{"formula": "tetragonal K2RbOCl", "sg": "P4/mbm, tetragonal", "xc": "HSE06 hybrid DFT", "heat of formation [eV atom⁻¹]": -1.40}
{"formula": "monoclinic BiCuBaSe3", "sg": "P2_1/m, monoclinic", "xc": "r2SCAN meta-GGA", "heat of formation [eV atom⁻¹]": -1.03}
{"formula": "cubic ordered Mg0.75Zn0.25Se", "sg": "P-43m, cubic", "xc": "PET-OMat-S (machine-learned potential)", "heat of formation [eV atom⁻¹]": -1.11}
{"formula": "orthorhombic ordered Hf0.25Zr0.75Au2", "sg": "Immm, orthorhombic", "xc": "PET-OMAD-S (machine-learned potential)", "heat of formation [eV atom⁻¹]": -0.63}
{"formula": "tetragonal Pd3NiRu4Si4", "sg": "I-42m, tetragonal", "xc": "PET-OMat-S (machine-learned potential)", "heat of formation [eV atom⁻¹]": -0.30}
{"formula": "tetragonal Mg4RbP3", "sg": "P4/mmm, tetragonal", "xc": "r2SCAN meta-GGA", "heat of formation [eV atom⁻¹]": -0.79}
{"formula": "monoclinic Lu2SiO5 (lutetium orthosilicate)", "sg": "C2/c, monoclinic", "xc": "SevenNet-l3i5 (machine-learned potential)", "heat of formation [eV atom⁻¹]": -3.22}
{"formula": "trigonal Pt3HfS6Se2", "sg": "P3m1, trigonal", "xc": "HSE06+D3(BJ)", "heat of formation [eV atom⁻¹]": -0.84}
{"formula": "tetragonal CuCa2O4", "sg": "I4/mmm, tetragonal", "xc": "DFT (PBEsol)", "heat of formation [eV atom⁻¹]": -1.90}
{"formula": "SrCaCl2Br2", "sg": "P-1", "xc": "SevenNet-0 (machine-learned potential)", "heat of formation [eV atom⁻¹]": -2.37}
{"formula": "rock-salt strontium monotelluride", "xc": "RPA@r2SCAN", "heat of formation [eV atom⁻¹]": -2.02}
{"formula": "triclinic Sc2MnS2Se2", "sg": "P1, triclinic", "xc": "DFT-LDA", "heat of formation [eV atom⁻¹]": -1.26}
{"formula": "orthorhombic Cu2YLa", "sg": "Amm2, orthorhombic", "xc": "DFT (PBEsol)", "heat of formation [eV atom⁻¹]": -0.16}
{"formula": "tetragonal HgCu2O4", "sg": "I4_1/amd, tetragonal", "xc": "DFT (PBEsol)", "heat of formation [eV atom⁻¹]": -0.43}
{"formula": "cubic SnAg3NaSe4", "sg": "P-43m, cubic", "xc": "DFT-LDA", "heat of formation [eV atom⁻¹]": -0.11}
{"formula": "monoclinic PtSnHf2S8", "sg": "C2/m, monoclinic", "xc": "r2SCAN meta-GGA", "heat of formation [eV atom⁻¹]": -1.09}
{"formula": "cubic ordered Ta0.25Nb0.75NiGa", "sg": "P-43m, cubic", "xc": "SevenNet-l3i5 (machine-learned potential)", "heat of formation [eV atom⁻¹]": -0.31}
{"formula": "AgZn2InS4", "sg": "I-42m", "xc": "r2SCAN+D3(BJ)", "heat of formation [eV atom⁻¹]": -0.81}
{"formula": "orthorhombic Pb2OFBr", "sg": "Cmme, orthorhombic", "xc": "DFT (PBEsol)", "heat of formation [eV atom⁻¹]": -1.55}
{"formula": "cubic Zr3Te", "sg": "Pm-3n, cubic", "xc": "PET-OMAD-S (machine-learned potential)", "heat of formation [eV atom⁻¹]": -0.48}
{"formula": "rhombohedral RuLa2Te", "sg": "R-3m, rhombohedral", "xc": "DFT (PBEsol)", "heat of formation [eV atom⁻¹]": -0.70}
{"formula": "cubic ordered Hf0.5Ti0.5Ir3", "sg": "Fm-3m, cubic", "xc": "optB88-vdW", "heat of formation [eV atom⁻¹]": -0.76}
{"formula": "Ag5AuCu2", "sg": "I4/mmm", "xc": "rMS-RPBEl", "remark": "doubtful: it includes the strain energy of another functional's geometry", "heat of formation [eV atom⁻¹]": 0.04}
{"formula": "Sc4In3N7", "sg": "R3m", "xc": "PET-OMat-S (machine-learned potential)", "heat of formation [eV atom⁻¹]": -0.99}
{"formula": "Rb2NaCaF6", "sg": "Fm-3m", "xc": "DFT (PBEsol)", "heat of formation [eV atom⁻¹]": -2.76}
{"formula": "orthorhombic LiGeNO", "sg": "Pmmn, orthorhombic", "xc": "MACE-MPA-0+D3(BJ) (machine-learned potential)", "heat of formation [eV atom⁻¹]": -1.21}
{"formula": "tetragonal Ag2HgI4 (silver tetraiodomercurate(II))", "sg": "P-42m, tetragonal", "xc": "r2SCAN meta-GGA", "remark": "doubtful: it includes the strain energy of another functional's geometry", "heat of formation [eV atom⁻¹]": -0.47}
{"formula": "tetragonal In3CuLa", "sg": "I4mm, tetragonal", "xc": "r2SCAN+SOC", "heat of formation [eV atom⁻¹]": -0.49}
{"formula": "trigonal TlSiO3", "sg": "P-31m, trigonal", "xc": "DFT (PBEsol)", "heat of formation [eV atom⁻¹]": -1.48}
{"formula": "cubic PdCuP", "sg": "F-43m, cubic", "xc": "SCAN", "heat of formation [eV atom⁻¹]": -0.23}
{"formula": "cubic Cu4TiMg", "sg": "F-43m, cubic", "xc": "SCAN", "heat of formation [eV atom⁻¹]": -0.12}
{"formula": "monoclinic HfLaSrBaO6", "sg": "Cm, monoclinic", "xc": "DFT (PBEsol)", "heat of formation [eV atom⁻¹]": -3.02}